First-principles data

r²SCAN run on PbGaGeH (space group P3m1) finished: calculated band gap = 0.00 eV
GGA-PBE run on ordered NbAs0.5P0.5 (space group P-6m2) finished: calculated band gap = 0.00 eV
PBE+D3 run on AgNO3 (space group R-3c) finished: calculated band gap = 1.68 eV
HSE run on α-CaF2, (001) biaxial strain, ε∥ = -3%, ε⊥ = 0 finished: calculated band gap = 9.79 eV [lab value: unstrained CaF2 (Fm-3m): band gap 12.2 eV]